Calculated properties

tetragonal SrY2Si2 (P4mm, tetragonal)
functional: PET-OMat-S (machine-learned potential)
frequency of the lowest Γ-point optical mode (negative values denote imaginary frequencies): 36.49 cm-1

orthorhombic TaNb2C3 (Immm, orthorhombic), +2% biaxial strain in the (001) plane
functional: PET-OMAD-S (machine-learned potential)
frequency of the lowest Γ-point optical mode (negative values denote imaginary frequencies): 105.3 cm-1

FeB2 (Pnma), +1% biaxial strain in the (010) plane
functional: r2SCAN meta-GGA
frequency of the lowest Γ-point optical mode (negative values denote imaginary frequencies): 244.1 cm-1

orthorhombic CaMgSi (Pnma, orthorhombic)
functional: r2SCAN meta-GGA
frequency of the lowest Γ-point optical mode (negative values denote imaginary frequencies): 125.7 cm-1